Simulation summary

cubic IrB (No. 216) / HSEsol / cell volume per atom 12.5 Å^3/atom